First-principles data

Calculations on InAlAsSb [P3m1, #156] with B3LYP yield a theoretical bandgap energy of 0.91 eV.
Calculations on MgNi₂Zn₃ [P6/mmm, #191] with HISS yield a theoretical bandgap energy of 0.00 eV.